Calculated properties

According to r2SCAN+rVV10, Bi2CuF12 [P-1] has an average self-force constant of Bi of 603 N/m, an average self-force constant of Cu of 227 N/m and an average self-force constant of F of 129 N/m.
According to DFT (r2SCAN), DyNiP [P63/mmc] (remark: without LO-TO splitting) has a highest Γ-point phonon frequency of 354 cm-1.
According to r2SCAN+SOC, n-type carriers in laurionite-type BaClHO has a maximum PF/τ at 300 K with a Seebeck coefficient of at least 100 μV/K in magnitude of 3.2 ×10¹⁰ W/(m K² s) and a maximum PF/τ at 600 K with a Seebeck coefficient of at least 100 μV/K in magnitude of 8.8 ×10¹⁰ W/(m K² s).
At the DFT (r2SCAN) level, AuIn3O6 [P-1] (at 300 kelvin) shows a heat-carrier mean free path (median) of 49 nm, a v_median of heat-carrying phonons of 2.9 km/s and a median lifetime of heat-carrying phonons of 14 ps.
At the HSE06+SOC level, holes in Cs2AgBiCl6 double perovskite [Fm-3m] shows a thermoelectric power at 300 K and a carrier density of 1e+18 cm⁻³ of 511 uV/K, a thermoelectric power at 300 K and a carrier density of 1e+19 cm⁻³ of 316 uV/K, a thermoelectric power at 300 K and a carrier density of 1e+20 cm⁻³ of 146 uV/K and a thermoelectric power at 300 K and a carrier density of 1e+21 cm⁻³ of 30 uV/K.
According to DFT (r2SCAN), CaO2 [Pna2_1] (at 300 kelvin) has an a-axis lattice thermal conductivity of 8.0 W/m-K, a κL along b of 8.6 W/m-K and a κL,c of 7.0 W/m-K.
According to r2SCAN and r2SCAN+rVV10, WMoSe4 [P-6m2] has an ε∞ of 12.3, a phonon contribution to the static permittivity of 0.21, an index of refraction (n) of 3.51, a Δn of 1.344, a sub-gap reflectivity R of 0.310 and an electronic polarizability volume of 23.4 Å³ per formula unit.
According to DFT (r2SCAN), Mg6Cu16Si7-type Ge7Hf6Ni16 has a pressure shift rate of the highest-frequency vibrational mode of 3.3 cm-1/GPa, a mode gamma of the highest-energy phonon of 2.06, a lowest mode Grüneisen parameter γi, excluding modes below 50 cm-1 of 1.45 and a B0 of 198 GPa.
At the hybrid DFT (HSE06) level, Pb3(PO4)2 [C2/c] shows an ε∞ of 3.63, an index of refraction (n) of 1.91, a Δn of 0.059, a sub-gap reflectivity R of 0.097 and an electronic polarizability volume of 22.1 Å³ per formula unit. When Pb3(PO4)2 (C2/c) is measured, the refractive index is 1.97.
At the DFT (r2SCAN) level, AsGeSc2 [Cmcm] shows a Drude plasma frequency in the a direction of 2.3 eV, a ħω_p,b of 2.4 eV and a c-axis plasma frequency of 3.8 eV.
According to HSE06+SOC, AsCa4OSb [I4mm] has an intrinsic Seebeck coefficient at 900 K with DOS scattering of -600 uV/K.
At the DFT (r2SCAN) level, the In 3d core level of Zn4InGaO7 [P63/mmc] (reference: indium, in space group 139) shows a binding energy with respect to the top of the valence band of 442.87 eV, a core-level shift of -1.03 eV, an initial-state component of the XPS chemical shift of -2.78 eV and a screening contribution to ΔEB of 1.75 eV.
At the DFT (r2SCAN) level, α-H2Mg [P4_2/mnm] shows a static dielectric constant ε0 of 9.
At the r2SCAN and r2SCAN+rVV10 level, BiGaS3 [Ama2] (remark: signs depend on the cell's orientation) shows an optical-phonon contribution to the Pockels tensor element r23 of -1.84 pm/V, an optical-phonon contribution to the Pockels tensor element r42 of -1.15 pm/V, an optical-phonon contribution to the Pockels tensor element r51 of 2.41 pm/V, an optical-phonon contribution to the Pockels tensor element r33 of -1.19 pm/V and an optical-phonon contribution to the Pockels tensor element r13 of 0.62 pm/V.
At the DFT (r2SCAN) level, FeNi8 [I4/mmm] shows a F_vib including zero-point energy at 50 K of 40 meV/atom, a F_vib including zero-point energy at 100 K of 38 meV/atom, a F_vib including zero-point energy at 200 K of 26 meV/atom, a F_vib including zero-point energy at 298 K of 3 meV/atom, a F_vib including zero-point energy at 600 K of -108 meV/atom and a F_vib including zero-point energy at 1000 K of -313 meV/atom.
According to DFT (r2SCAN), TbScO3 [Pnma] (at 600 K) has a single-grain lattice thermal conductivity κl (a axis, 100 nm grain) of 1.7 W/m-K, a b-axis lattice thermal conductivity of a single 100 nm grain of 1.7 W/m-K and an intragranular κ_lat along the c axis (grain size 100 nm) of 1.7 W/m-K.
At the DFT (r2SCAN) level, BaCaTi2O6 [Amm2] shows a stiffness coefficient c11 of 275 GPa, a stiffness coefficient c12 of 103 GPa, a stiffness coefficient c13 of 97.9 GPa, a stiffness coefficient c22 of 253 GPa, a stiffness coefficient c23 of 79.9 GPa and a stiffness coefficient c33 of 76.1 GPa.
According to DFT (r2SCAN), LiRhS4 [P2_1/c] has a F_vib including zero-point energy at 50 K of 52 meV/atom, a F_vib including zero-point energy at 100 K of 50 meV/atom, a F_vib including zero-point energy at 200 K of 41 meV/atom, a F_vib including zero-point energy at 298 K of 22 meV/atom, a F_vib including zero-point energy at 600 K of -73 meV/atom and a F_vib including zero-point energy at 1000 K of -258 meV/atom.
According to DFT (r2SCAN), B3CaHO6 [Pna2_1] (remark: signs depend on the cell's orientation) has an optical-phonon contribution to the Pockels tensor element r23 of 0.91 pm/V, an optical-phonon contribution to the Pockels tensor element r42 of 0.56 pm/V, an optical-phonon contribution to the Pockels tensor element r51 of -0.40 pm/V, an optical-phonon contribution to the Pockels tensor element r13 of -0.19 pm/V and an optical-phonon contribution to the Pockels tensor element r33 of 0.57 pm/V.
At the r2SCAN+SOC level, electrons in ZnAl2Se4 [Fd-3m] shows a peak τ-scaled power factor σS²/τ at 300 K of 9.6 ×10¹⁰ W/(m K² s), a peak τ-scaled power factor σS²/τ at 600 K of 27 ×10¹⁰ W/(m K² s) and a peak τ-scaled power factor σS²/τ at 900 K of 51 ×10¹⁰ W/(m K² s).
According to DFT (r2SCAN), RbVO2(SO4)·3H2O [P2_1] has a maximum squared thickness-shear coupling factor of 4.1 %, a largest effective e31 of a substrate-clamped film of 0.22 C/m2 and a max. energy harvesting FoM of 1.0 GPa.
At the HSE06+SOC level, holes in Ba3MgGe2 [Ibam] shows a thermoelectric power at 900 K and a carrier density of 1e+18 cm⁻³ of -117 uV/K, a thermoelectric power at 900 K and a carrier density of 1e+19 cm⁻³ of 100 uV/K, a thermoelectric power at 900 K and a carrier density of 1e+20 cm⁻³ of 318 uV/K and a thermoelectric power at 900 K and a carrier density of 1e+21 cm⁻³ of 139 uV/K.
At the DFT (r2SCAN) level, BeCrLa3S7 [P6_3] shows an rms thermal displacement of S atoms parallel to c at 298 K of 0.093 Å and a r.m.s. amplitude of thermal vibration of S transverse to the c-axis at T = 298 K of 0.093 Å.
At the r2SCAN+rVV10 level, CdCsSe3Sm [Cmcm] shows a dNN(Cd–Se) of 2.60 Å, a dNN(Sm–Se) of 2.95 Å and a dNN(Cs–Se) of 3.60 Å.